DFT results

[r2SCAN+rVV10] fluorinated α-Al2O3(0001), with 10.2 F per nm², reaction Al* + 3 F* + 2 HCOOH(g) → Al vacancy + AlF(HCOO)2(g) + 2 HF(g) at a top Al atom (originally bonded to 3 F and 3 O), in a rebuilt form of the surface, 1.37 nm² cell (remark: this method missed its lab check on which materials etch; the starting site has a lower form; the surface has many rebuilt forms, and lower ones may exist): overall reaction energy per removed atom = 4.49 eV
[ωB97M-V/SMD//B3LYP-D4] aqueous Ge-Si scission with HF as the etching species (Ge(SiH₃)(OH)₂-SiH₃ cluster for SiGe), 3 additional explicit water molecules, 1 M etchant, associative mechanism (remark: this method missed its lab check; ωB97M-V's barriers for Ge and SiGe are far above those from measured etch rates): electronic part (gas phase) of the Gibbs activation barrier at 25 °C = 106.6 kJ mol⁻¹, solvation contribution to the Gibbs free energy of activation (implicit solvent, 25 °C) = -14.6 kJ mol⁻¹, ΔZPE‡ at 25 °C = 4.8 kJ mol⁻¹, thermal enthalpy part of the Gibbs energy barrier at 25 °C = -1.3 kJ mol⁻¹, entropic contribution (−TΔS‡) to the Gibbs free energy of activation at 25 °C = 53.0 kJ mol⁻¹
[optB88-vdW//rev-vdW-DF2] reaction NiCp(NO)(g) + 1/2 Si2Cl6(g) + 9/2 H2(g) → NiSi(s) + CpH(g) + 3 HCl(g) + NH3(g) + H2O(g) (remark: this method missed its lab check, putting depositions too far uphill): reaction energy (electronic) = -1.73 eV, ΔG_rxn (200 °C, each gas at 1 bar) = -1.57 eV, ΔG_rxn (300 °C, each gas at 1 bar) = -1.64 eV, ΔG_rxn (400 °C, each gas at 1 bar) = -1.70 eV
[ωB97M-V//ωB97X-D3(BJ)] the gas-phase dissociative electron attachment e⁻ + SiHI → SiI⁻ + H (remark: not checked against measurements): thermodynamic threshold energy at 0 K = 1.67 eV
[r2SCAN with HSE06 band edges] LiNbO3-type lithium tantalate, tantalum-site carbon (C_Ta) (remark: this method missed its lab check): most positive thermodynamically stable charge state = 3 e, lowest value of q among the stable charge states = -1 e
[rev-vdW-DF2] reaction cyclo[C(CH3)(NCH3)N(CH3)Si]* → SiN(C(CH3)(NCH3))(CH3)* on Ru(10-11) (remark: not checked against measurements; a pose with a barely broken bond is lower): reaction energy for separately adsorbed reactants and products = -0.42 eV
[HSE06 ΔSCF on r2SCAN geometries] baddeleyite-type hafnium oxide, hafnium-site lanthanum (La_Hf), charge -1, atom: Hf with 7 O at 2.04 to 2.26 Å, 3.4 Å from the defect (remark: such values missed their lab check, which had only other elements; the frozen core may make Hf's shifts 10 to 20% too large): Hf 4f core-level binding energy shift from the defect-free crystal = -0.36 eV
[r2SCAN+rVV10] methylated a-SiO₂ (SiOCH model) with 2.8 Si-CH₃ and 1.4 OH per nm², reaction O-H* + Ru(tmm)(CO)3 → O-Ru(CO)3(tmm·H)* (Ru(tmm)(CO)3 = tricarbonyl(trimethylenemethane)ruthenium) at a full inhibitor layer of butylphosphonic acid (bound by BuPO3H2 + OH* → PC4H10O3* + H2O; 0.7 per nm²), 1.45 nm² surface unit cell (remark: one patch of a glass that a learned potential made; the slab may have a lower form): Bader charge of the reacting O atom at the transition state = -1.47 e, Bader charge of the reacting H atom at the transition state = 0.60 e, Bader charge of the reacting Ru atom at the transition state = 0.95 e, Bader charge of the reacting C atom at the transition state = -0.14 e